Simulation summary

When Pd5Sc4Zn (P4/mmm, #123) is calculated with r2SCAN, the width of hyperbolic range is 0.00 eV and the mean interband ε2 from 800 to 2500 nm is 28. We ran r2SCAN on YCuGa6 (P4/mmm) and found that its width of hyperbolic range is 0.00 eV and its mean interband ε2 from 800 to 2500 nm is 59. We ran r2SCAN on Y2Cu2B2CN (P4mm) and found that its width of hyperbolic range is 0.00 eV and its mean interband ε2 from 800 to 2500 nm is 23. We ran r2SCAN on La3PdRh8 (R-3m, #166) and found that its width of hyperbolic range is 0.00 eV and its mean interband ε2 from 800 to 2500 nm is 48. When Ga5La (I4/mmm, #139) is calculated with r2SCAN, the width of hyperbolic range is 0.00 eV and the mean interband ε2 from 800 to 2500 nm is 51. When Al2In2Y3 (C2/m, #12) is calculated with r2SCAN, the width of hyperbolic range is 0.00 eV and the mean interband ε2 from 800 to 2500 nm is 37. We ran r2SCAN on AlNiPt4 (Cmmm, #65) and found that its width of hyperbolic range is 0.00 eV and its mean interband ε2 from 800 to 2500 nm is 49. We ran r2SCAN on Ca2Pt2Ga3Ge (Cm) and found that its width of hyperbolic range is 0.00 eV and its mean interband ε2 from 800 to 2500 nm is 28. We ran r2SCAN on Ag4ZnIn7 (P-3m1) and found that its width of hyperbolic range is 0.00 eV and its mean interband ε2 from 800 to 2500 nm is 56. When Y2Ni5Zn12 (R-3m) is calculated with r2SCAN, the width of hyperbolic range is 0.00 eV and the mean interband ε2 from 800 to 2500 nm is 54. When AuTa5 (Cmmm, #65) is calculated with r2SCAN, the width of hyperbolic range is 0.00 eV and the mean interband ε2 from 800 to 2500 nm is 50. We ran r2SCAN on Ga2GeIn (R-3m, #166) and found that its width of hyperbolic range is 0.00 eV and its mean interband ε2 from 800 to 2500 nm is 51. When ordered LiMg0.5Hg1.5 (P4/mmm, #123) is calculated with r2SCAN, the width of hyperbolic range is 0.00 eV and the mean interband ε2 from 800 to 2500 nm is 30. When Sr4Rh (Cmce) is calculated with r2SCAN+rVV10, the width of hyperbolic range is 0.00 eV and the mean interband ε2 from 800 to 2500 nm is 28. We ran r2SCAN+rVV10 on AsRh2Te3Y6 (C2/m, #12) and found that its width of hyperbolic range is 0.00 eV and its mean interband ε2 from 800 to 2500 nm is 12. When Al3Pa2Zn (P63/mmc, #194) is calculated with r2SCAN, the width of hyperbolic range is 0.00 eV and the mean interband ε2 from 800 to 2500 nm is 69. We ran r2SCAN on Ir5Mg6Zn (Cmmm, #65) and found that its width of hyperbolic range is 0.00 eV and its mean interband ε2 from 800 to 2500 nm is 42. When Pd3AgZn12 (P4/mmm) is calculated with r2SCAN, the width of hyperbolic range is 0.00 eV and the mean interband ε2 from 800 to 2500 nm is 14. We ran r2SCAN on SrMgCu2Zn2 (P-3m1) and found that its width of hyperbolic range is 0.47 eV and its mean interband ε2 from 800 to 2500 nm is 18. When Al4PtSr (Cmcm, #63) is calculated with r2SCAN, the width of hyperbolic range is 0.00 eV and the mean interband ε2 from 800 to 2500 nm is 41. When AlCa2 (I4/mmm, #139) is calculated with r2SCAN, the width of hyperbolic range is 0.00 eV and the mean interband ε2 from 800 to 2500 nm is 27. When AgGaMg4 (C2/m, #12) is calculated with r2SCAN, the width of hyperbolic range is 0.00 eV and the mean interband ε2 from 800 to 2500 nm is 50. We ran r2SCAN on As2CaPd (Cmcm, #63) and found that its width of hyperbolic range is 0.00 eV and its mean interband ε2 from 800 to 2500 nm is 28. We ran r2SCAN on CaCu5-type YFe5 (P6/mmm) and found that its width of hyperbolic range is 0.00 eV and its mean interband ε2 from 800 to 2500 nm is 34.